First-principles data

r2SCAN meta-GGA predicts that LaPd$_2$Bi intermetallic (P6$_3$/mmc) has an average interband ε₂ between 800 and 2500 nm of 32.